1. As2 Cd2 Cs1 K1 (No. 99): r2SCAN+rVV10 energy spacing of the two uppermost valence bands 0.00 eV
2. strontium hydride fluoride (No. 62): r²SCAN energy spacing of the two uppermost valence bands 0.00 eV
3. C16H30N4O2S2 (P-1): r2SCAN+rVV10 energy spacing of the two uppermost valence bands 0.00 eV
4. Ba1 Pd1 Sc2 Se4 (No. 63): r²SCAN energy spacing of the two uppermost valence bands 0.05 eV
5. Ca1 Cl1 Si1 (No. 166): r2SCAN+rVV10 energy spacing of the two uppermost valence bands 1.30 eV
6. Hf1 Sr2 Te4 (No. 55): r2SCAN+rVV10 energy spacing of the two uppermost valence bands 0.29 eV
7. ErSbO4 (P21/c): r²SCAN energy spacing of the two uppermost valence bands 0.00 eV
8. C₂₁H₁₈O₇ (No. 1): r2SCAN+rVV10 energy spacing of the two uppermost valence bands 0.38 eV
9. F1 Na3 Po1 (No. 221): r²SCAN energy spacing of the two uppermost valence bands 1.08 eV
10. Br1 Sb1 Sr4 Te2 (No. 139): r2SCAN+rVV10 energy spacing of the two uppermost valence bands 0.00 eV
11. Br4 Ca1 Fr2 (No. 139): r2SCAN+rVV10 energy spacing of the two uppermost valence bands 0.00 eV
12. C₁₂H₁₂FNO₃ (No. 2): r2SCAN+rVV10 energy spacing of the two uppermost valence bands 0.17 eV